{"compound": "clean copper (111) surface", "system": "Hf(NO3)4 adsorbed on a full inhibitor layer of acetylacetone (enol) (bound by Hacac → C5H7O2* + ½ H2; 2.7 per nm²), in-plane cell area 1.48 nm²", "method": "rev-vdW-DF2//r2SCAN+rVV10", "remark": "not checked against measurements; the inhibitors move aside, over an unknown barrier", "molecular adsorption energy (negative if bound) [eV]": -1.17}